Calculated properties

According to r2SCAN+U, BaMnAlF7 (space group No. 15) has an electron density of states mass of 0.38 m_e, an effective density of conduction states at 300 K of 5.9e+18 per cm³, a distance to the next conduction band of its spin of 0.24 eV, a distance to the conduction bottom of the other spin of 0.05 eV, a hole density of states mass of 15 m_e and an effective density of valence states at 300 K of 1.4e+21 per cm³.
According to r2SCAN meta-GGA, GdScS3 (space group Pnma) has an electron density of states mass of 3.7 m_e, an effective density of conduction states at 300 K of 1.8e+20 per cm³, a distance to the next conduction band of its spin of 0.00 eV, a hole mass of 0.63 m_e, a hole density of states mass of 0.81 m_e and an effective density of valence states at 300 K of 1.8e+19 per cm³.
According to r2SCAN+rVV10, C12H10Cl2N2Zn (space group No. 2) has an electron density of states mass of 3.9 m_e, an effective density of conduction states at 300 K of 2e+20 per cm³, a distance to the next conduction band of 0.11 eV, a hole mass of 2.9 m_e, a hole density of states mass of 4.8 m_e and an effective density of valence states at 300 K of 2.6e+20 per cm³.
According to r2SCAN meta-GGA, TlNpTiO6 (space group P312) has an electron density of states mass of 19 m_e, an effective density of conduction states at 300 K of 2.1e+21 per cm³, a distance to the next conduction band of 0.63 eV, a hole mass of 3.2 m_e, a hole density of states mass of 7.1 m_e and an effective density of valence states at 300 K of 4.8e+20 per cm³.
At the r2SCAN+rVV10 level, Na2AsBr5 (space group No. 5) shows an electron density of states mass of 4.0 m_e, an effective density of conduction states at 300 K of 2e+20 per cm³, a distance to the next conduction band of 1.35 eV, a hole mass of 2.4 m_e, a hole density of states mass of 3.6 m_e and an effective density of valence states at 300 K of 1.7e+20 per cm³.
According to r2SCAN+rVV10, KCeBr5 (space group No. 15) has an electron density of states mass of 50 m_e, an effective density of conduction states at 300 K of 8.8e+21 per cm³, a distance to the next conduction band of 0.00 eV, a hole mass of 4.0 m_e, a hole density of states mass of 6.0 m_e and an effective density of valence states at 300 K of 3.7e+20 per cm³.
At the r2SCAN+rVV10 level, K3LaY2Se6 (space group No. 12) shows an electron density of states mass of 1.4 m_e, an effective density of conduction states at 300 K of 4.2e+19 per cm³, a distance to the next conduction band of 0.26 eV, a hole mass of 0.84 m_e, a hole density of states mass of 1.5 m_e and an effective density of valence states at 300 K of 4.8e+19 per cm³.
According to r2SCAN+rVV10, C13H19NO3 (space group No. 2) has an electron density of states mass of 4.2 m_e, an effective density of conduction states at 300 K of 2.2e+20 per cm³, a distance to the next conduction band of 0.03 eV, a hole mass of 10 m_e, a hole density of states mass of 9.9 m_e and an effective density of valence states at 300 K of 7.8e+20 per cm³.
According to r2SCAN meta-GGA, AgCdRhF6 (space group No. 102) has an electron density of states mass of 1.7 m_e, an effective density of conduction states at 300 K of 5.4e+19 per cm³, a distance to the next conduction band of 0.00 eV, a hole mass of 10 m_e, a hole density of states mass of 15 m_e and an effective density of valence states at 300 K of 1.5e+21 per cm³.
At the r2SCAN+rVV10 level, Rb2K2CdAs2 (space group R-3m) shows an electron density of states mass of 0.26 m_e, an effective density of conduction states at 300 K of 3.4e+18 per cm³, a distance to the next conduction band of 1.96 eV, a hole mass of 2.6 m_e, a hole density of states mass of 5.9 m_e and an effective density of valence states at 300 K of 3.6e+20 per cm³.
According to r2SCAN meta-GGA, Sn2IF3 (space group No. 63) has an electron density of states mass of 0.91 m_e, an effective density of conduction states at 300 K of 2.2e+19 per cm³, a distance to the next conduction band of 0.09 eV, a hole mass of 0.79 m_e, a hole density of states mass of 0.80 m_e and an effective density of valence states at 300 K of 1.8e+19 per cm³.
According to r2SCAN+U, MgIn2CrF6 (space group I4/mmm) has an electron density of states mass of 0.35 m_e, an effective density of conduction states at 300 K of 5.1e+18 per cm³, a distance to the next conduction band of its spin of 1.29 eV, a distance to the conduction bottom of the other spin of 0.45 eV, a hole mass of 10 m_e and a hole density of states mass of 9.5 m_e.
At the r2SCAN+rVV10 level, CsYTe4 (space group No. 125) shows an electron density of states mass of 2.4 m_e, an effective density of conduction states at 300 K of 9.5e+19 per cm³, a distance to the next conduction band of 0.18 eV, a hole mass of 0.39 m_e, a hole density of states mass of 0.93 m_e and an effective density of valence states at 300 K of 2.3e+19 per cm³.
At the r2SCAN+rVV10 level, C2H6Cd3I6N2O2 (space group No. 58) shows an electron density of states mass of 3.3 m_e, an effective density of conduction states at 300 K of 1.5e+20 per cm³, a distance to the next conduction band of 0.00 eV, a hole mass of 0.82 m_e, a hole density of states mass of 2.1 m_e and an effective density of valence states at 300 K of 7.9e+19 per cm³.
According to r2SCAN meta-GGA, SrBe2F6 (space group No. 15) has an electron density of states mass of 0.58 m_e, an effective density of conduction states at 300 K of 1.1e+19 per cm³, a distance to the next conduction band of 1.60 eV, a hole mass of 6.0 m_e, a hole density of states mass of 10 m_e and an effective density of valence states at 300 K of 8.4e+20 per cm³.
According to r2SCAN meta-GGA, LiBiIn2O6 (space group No. 146) has an electron density of states mass of 0.26 m_e, an effective density of conduction states at 300 K of 3.4e+18 per cm³, a distance to the next conduction band of 3.68 eV, a hole mass of 4.3 m_e, a hole density of states mass of 15 m_e and an effective density of valence states at 300 K of 1.5e+21 per cm³.
At the r2SCAN meta-GGA level, RbCdF3 (space group No. 167) shows an electron density of states mass of 0.45 m_e, an effective density of conduction states at 300 K of 7.7e+18 per cm³, a distance to the next conduction band of 4.18 eV, a hole mass of 1.1 m_e, a hole density of states mass of 7.1 m_e and an effective density of valence states at 300 K of 4.8e+20 per cm³.
At the r2SCAN+rVV10 level, Ba2AgUS5 (space group Cmc21) shows an electron density of states mass of 8.9 m_e, an effective density of conduction states at 300 K of 6.7e+20 per cm³, a distance to the next conduction band of its spin of 0.00 eV, a hole mass of 2.2 m_e, a hole density of states mass of 3.9 m_e and an effective density of valence states at 300 K of 1.9e+20 per cm³.
According to r2SCAN meta-GGA, Fr3PdH5 (space group No. 127) has an electron density of states mass of 1.5 m_e, an effective density of conduction states at 300 K of 4.6e+19 per cm³, a distance to the next conduction band of 0.00 eV, a hole mass of 0.68 m_e, a hole density of states mass of 0.65 m_e and an effective density of valence states at 300 K of 1.3e+19 per cm³.
At the r2SCAN meta-GGA level, NaScSeS (space group No. 160) shows an electron density of states mass of 2.0 m_e, an effective density of conduction states at 300 K of 7.2e+19 per cm³, a distance to the next conduction band of 1.47 eV, a hole mass of 0.68 m_e, a hole density of states mass of 1.6 m_e and an effective density of valence states at 300 K of 4.9e+19 per cm³.
According to r2SCAN meta-GGA, Li3PaPu3S8 (space group No. 166) has an electron density of states mass of 16 m_e, an effective density of conduction states at 300 K of 1.7e+21 per cm³, a distance to the next conduction band of its spin of 0.00 eV, a distance to the conduction bottom of the other spin of 0.85 eV, a hole mass of 16 m_e and a hole density of states mass of 5.3 m_e.
According to r2SCAN+rVV10, C11H15BO3 (space group No. 2) has an electron density of states mass of 16 m_e, an effective density of conduction states at 300 K of 1.6e+21 per cm³, a distance to the next conduction band of 0.00 eV, a hole mass of 22 m_e, a hole density of states mass of 16 m_e and an effective density of valence states at 300 K of 1.7e+21 per cm³.
According to r2SCAN+rVV10, Na2LiNpBr6 (space group No. 146) has an electron density of states mass of 23 m_e, an effective density of conduction states at 300 K of 2.8e+21 per cm³, a distance to the next conduction band of its spin of 0.10 eV, a distance to the conduction bottom of the other spin of 0.79 eV, a hole mass of 21 m_e and a hole density of states mass of 7.8 m_e.
At the r2SCAN meta-GGA level, BiCd(BF4)F6 (space group No. 14) shows an electron density of states mass of 0.94 m_e, an effective density of conduction states at 300 K of 2.3e+19 per cm³, a distance to the next conduction band of 0.55 eV, a hole mass of 29 m_e, a hole density of states mass of 17 m_e and an effective density of valence states at 300 K of 1.8e+21 per cm³.